{"compound": "Al3Hf", "space_group": "I4/mmm, tetragonal", "system": "free-standing [110] nanowire (d = 0.97 nm), D022, Al18Hf6 per repeat unit, i.e. 24 atoms", "method": "RPBE on rescaled r2SCAN geometries", "remark": "this method missed its lab check on elements' work functions", "work function [eV]": 3.88}
{"compound": "NO on Ti5Si3(0001) with mixed Si/Ti termination", "system": "slab area 1.44 × 10⁻¹⁴ cm² per cell", "method": "rev-vdW-DF2", "remark": "the program warned about an electronic state", "work function (0.7 per nm²) [eV]": 4.64, "work function (1.4 per nm²) [eV]": 4.73, "mean Bader charge per adsorbate (1.4 per nm²) [e]": -1.47, "work function (4.2 per nm²) [eV]": 5.61, "work function (5.6 per nm²) [eV]": 5.85, "mean Bader charge per adsorbate (5.6 per nm²) [e]": -1.59}
{"compound": "CN adsorbed on Ir(100)", "system": "slab area 1.19 × 10⁻¹⁴ cm² per cell", "method": "rev-vdW-DF2", "work function (0.8 per nm²) [eV]": 5.88, "mean Bader charge per adsorbate (0.8 per nm²) [e]": -0.70, "work function (3.4 per nm²) [eV]": 6.08, "mean Bader charge per adsorbate (3.4 per nm²) [e]": -0.69, "work function (5.0 per nm²) [eV]": 6.08, "mean Bader charge per adsorbate (5.0 per nm²) [e]": -0.64}
{"compound": "PtAl", "space_group": "P213, cubic", "system": "isolated 1.22 nm thick (100) slab, 10 atomic layers thick, Al/Pt termination on both sides, each cut 0.92 Å above the adjacent Al/Pt layer, ordered H adsorption on the top side at a coverage of 4.2 atoms/nm²", "method": "PBEsol on rescaled r2SCAN geometries", "remark": "this method missed its lab check on elements' work functions", "work function (mean of the top and bottom faces) [eV]": 4.71}
{"compound": "O-covered Ag(111) at a coverage of 27.8 O atoms/nm², starting from the clean surface", "system": "periodic surface cell, 0.86 nm² in area", "method": "r2SCAN+rVV10", "remark": "a rebuilt layer, which a real surface needn't reach; the slab may be too thin; this method missed its lab check on level shifts", "work function [eV]": 5.68, "change in work function from the unmodified surface [eV]": 1.17}
{"compound": "CN adsorbed on Rh(100)", "system": "slab area 1.16 × 10⁻¹⁴ cm² per cell", "method": "rev-vdW-DF2", "work function (13.8 per nm²) [eV]": 9.00, "mean Bader charge per adsorbate (13.8 per nm²) [e]": -0.33}
{"compound": "TaP", "space_group": "I41md, tetragonal", "system": "isolated 0.57 nm thick (001) slab, 4 atomic planes, different top and bottom terminations (top: Ta), ordered array of 9 N adatoms per nm² on the upper surface", "method": "PBEsol on rescaled r2SCAN geometries", "remark": "this method missed its lab check on elements' work functions", "work function (mean of the top and bottom faces) [eV]": 6.10}
{"compound": "Al3Ti", "space_group": "I4/mmm, tetragonal", "system": "free-standing [001] nanowire (d = 1.06 nm), D022, Al36Ti12 per repeat unit, i.e. 48 atoms", "method": "DFT-r2SCAN", "remark": "this method missed its lab check on elements' work functions; partly reconstructed from the ideal cut; magnetic here, unlike the bulk, perhaps spuriously", "work function [eV]": 4.13}
{"compound": "Ru", "space_group": "P63/mmc", "system": "free-standing 0.68 nm thick (11-20) film, 5 atomic layers, with 5 O atoms/nm² adsorbed in an ordered layer on the top face", "method": "PBEsol on rescaled r2SCAN geometries", "remark": "this method missed its lab check on elements' work functions", "work function (mean of the top and bottom faces) [eV]": 4.68}
{"compound": "TaC", "space_group": "Fm-3m, cubic", "system": "free-standing [110] nanowire (d = 1.27 nm), Ta18C18 per period, 36 atoms in total", "method": "PBEsol on rescaled r2SCAN geometries", "remark": "this method missed its lab check on elements' work functions", "work function [eV]": 4.67}
{"compound": "Pt2Si", "space_group": "I4/mmm, tetragonal", "system": "isolated 1.83 nm thick (112) slab, 9-layer slab", "method": "RPBE on rescaled r2SCAN geometries", "remark": "this method missed its lab check on elements' work functions", "work function [eV]": 5.06}
{"compound": "initially clean HfN(100) after adsorption of 4.9 F atoms per nm²", "system": "periodic surface cell, 0.81 nm² in area", "method": "r2SCAN+rVV10", "remark": "r2SCAN+rVV10's magnetism here may be an artefact", "work function [eV]": 5.07, "change in work function from the unmodified surface [eV]": 2.62}
{"compound": "adlayer of atomic Ni on Ni/Si-terminated NiSi(010) (axes b < a < c)", "system": "slab area 1.16 × 10⁻¹⁴ cm² per cell", "method": "rev-vdW-DF2", "remark": "the surface itself rearranges; at best metastable in rev-vdW-DF2; may be far too high, as forms that rebuild the surface were set aside", "work function (23.4 per nm²) [eV]": 5.20, "mean Bader charge per adsorbate (23.4 per nm²) [e]": -0.16}
{"compound": "Al3Sc", "space_group": "Pm-3m, cubic", "system": "isolated 3.07 nm thick (111) slab, thickness: 13 atomic layers, adsorbate: O (ordered, top side only), coverage: 3.5 atoms/nm²", "method": "PBEsol on rescaled r2SCAN geometries", "remark": "this method missed its lab check on elements' work functions", "work function (mean of the top and bottom faces) [eV]": 4.30}
{"compound": "HfSi2", "space_group": "Cmcm, orthorhombic", "system": "isolated 3.16 nm thick (010) slab, 21-atomic-layer slab, Si-terminated on both sides, unrelaxed spacing of 2.10 Å to the subsurface Hf layer", "method": "DFT-r2SCAN", "remark": "this method missed its lab check on elements' work functions", "work function [eV]": 5.34}
{"compound": "initially bare Au(111), after adsorbing 27.5 F per nm²", "system": "0.87 nm² cell", "method": "RPBE//r2SCAN+rVV10", "remark": "a rebuilt layer, which a real surface needn't reach; r2SCAN+rVV10 missed its lab check on level shifts", "work function [eV]": 7.26, "change in work function from the unmodified surface [eV]": 2.26}
{"compound": "Co", "space_group": "Fm-3m", "system": "free-standing 0.47 nm diameter [111] nanowire, 10 atoms per repeat", "method": "RPBE on rescaled PBEsol geometries", "remark": "this method missed its lab check on elements' work functions; partly reconstructed from the ideal cut", "work function [eV]": 4.00}
{"compound": "NbP", "space_group": "I41md, tetragonal", "system": "free-standing [110] nanowire (d = 1.58 nm), Nb29P29 per period, 58 atoms in total", "method": "RPBE on rescaled r2SCAN geometries", "remark": "this method missed its lab check on elements' work functions; partly reconstructed from the ideal cut", "work function [eV]": 4.00}
{"compound": "pristine CoSi2(111) slab with Si-Co-Si trilayer termination after N adsorption at 16.4 per nm²", "system": "periodic surface cell, 1.10 nm² in area", "method": "rev-vdW-DF2//r2SCAN+rVV10", "remark": "a rebuilt layer, which a real surface needn't reach; r2SCAN+rVV10's magnetism here may be an artefact", "work function [eV]": 4.80, "change in work function from the unmodified surface [eV]": -0.50}
{"compound": "Cu3Al", "space_group": "Pmmn, orthorhombic", "system": "isolated 0.84 nm thick (100) slab, a shorter than b, 4 atomic layers", "method": "PBEsol on rescaled r2SCAN geometries", "remark": "this method missed its lab check on elements' work functions", "work function [eV]": 4.86}
{"compound": "adsorbed layer of CH on Al-terminated Ni2Al3(10-11)", "system": "slab area 1.21 × 10⁻¹⁴ cm² per cell", "method": "rev-vdW-DF2", "work function (0.8 per nm²) [eV]": 3.75, "mean Bader charge per adsorbate (0.8 per nm²) [e]": -2.29, "work function (4.1 per nm²) [eV]": 3.44, "mean Bader charge per adsorbate (4.1 per nm²) [e]": -2.25, "work function (5.0 per nm²) [eV]": 3.51, "mean Bader charge per adsorbate (5.0 per nm²) [e]": -2.20}
{"compound": "one Hf atom on substrate-free graphene with a V_6 hole (one C6 ring removed) and one F attached to each of its 6 rim atoms", "system": "adsorption site, 72-atom periodic sheet", "method": "r2SCAN+rVV10", "work function (on the atom's side) [eV]": 3.85}
{"compound": "PtAl2", "space_group": "Fm-3m, cubic", "system": "free-standing [110] nanowire (d = 0.46 nm), Al3Pt per period, 4 atoms in total", "method": "RPBE on rescaled r2SCAN geometries", "remark": "this method missed its lab check on elements' work functions", "work function [eV]": 4.06}
{"compound": "TiSi2", "space_group": "Cmcm", "system": "free-standing 4.96 nm thick (010) film, 36 atomic layers, both faces Si-terminated and cut 1.99 Å above the next Ti layer", "method": "DFT-r2SCAN", "remark": "this method missed its lab check on elements' work functions", "work function [eV]": 5.19}